Computed values

amorphous Si3N4 with surface densities of 4.3 NH2 and 4.3 NH per nm², reaction N-H* + HfCl4 → N-HfCl3* + HCl at a full inhibitor layer of methanesulfonic acid (bound by MeSO3H + NH2* → CH3SO3* + NH3; 3.4 per nm²), less one molecule per cell,, lateral cell area 1.16 nm², under 10 Pa of gas; transition-state theory on ωB97M-V//r²SCAN+rVV10 (remark: not checked against measurements; its edge-sharing tetrahedra may be unusually reactive; one patch of a glass that a learned potential made; the slab has a lower form; with estimated vibrations); kB T² d ln k_des/dT for the gaseous product at 250 °C 0.39 eV; log10 k in s⁻¹ for the product desorption step at 250 °C 12.0
amorphous SiO2 with 4.1 OH per nm², reaction [C4H10O3P]* + Mo(cht)(CO)3 → [C4H10O3P]Mo(cht)(CO)2* + CO (Mo(cht)(CO)3 = tricarbonyl(cycloheptatriene)molybdenum) at a full inhibitor layer of butylphosphonic acid (bound by BuPO3H2 + OH* → PC4H10O3* + H2O; 3.4 per nm²), 1.45 nm² cell, gas at 10 Pa; transition-state theory on r²SCAN+rVV10 (remark: not checked against measurements; one patch of a glass that a learned potential made; the separated products may be too high; the slab has a lower form; with estimated vibrations); kB T² d ln k_des/dT for the gaseous product at 250 °C 0.74 eV; log10 A (s⁻¹) for desorption of the gaseous product at 250 °C 15.1; log10 k in s⁻¹ for the product desorption step at 250 °C 7.9
a-HfO2 with an OH site density of 6.7 sites/nm², reaction O-H* + MoCl5 → O-MoCl4* + HCl at a full inhibitor layer of butylphosphonic acid (bound by BuPO3H2 + OH* → PC4H10O3* + H2O; 3.3 per nm²), less one molecule per cell,, lateral cell area 1.19 nm², under 10 Pa of gas; transition-state theory on rev-vdW-DF2//r²SCAN+rVV10 (remark: not checked against measurements; a product has no bond to the surface, and might desorb; one patch of a glass that a learned potential made; the separated products may be too high; with estimated vibrations); kB T² d ln k_des/dT for the gaseous product at 400 °C 0.52 eV; log10 k in s⁻¹ for the product desorption step at 400 °C 12.9
a-Al2O3 with an OH site density of 7.2 sites/nm², reaction O-H* + PCl3 → O-PCl2* + HCl, lateral cell area 1.11 nm², under 10 Pa of gas; transition-state theory on HSE06-D3(BJ)//r²SCAN+rVV10 (remark: not checked against measurements; one patch of a glass that a learned potential made; other bonds change too; the slab has a lower form); kB T² d ln k_des/dT for the gaseous product at 250 °C 0.43 eV; log10 k in s⁻¹ for the product desorption step at 250 °C 10.8
m-ZrO2(-111) hydroxylated with 4.5 bridging OH nm⁻², reaction O-H* + Ru(EtCp)(NC4H4) → O-Ru(EtCp)* + pyrrole (Ru(EtCp)(NC4H4) = (ethylcyclopentadienyl)(pyrrolyl)ruthenium), lateral cell area 1.33 nm², under 10 Pa of gas; transition-state theory on optB88-vdW//r²SCAN+rVV10 (remark: not checked against measurements); kB T² d ln k_des/dT for the gaseous product at 250 °C 1.05 eV; log10 k in s⁻¹ for the product desorption step at 250 °C 6.5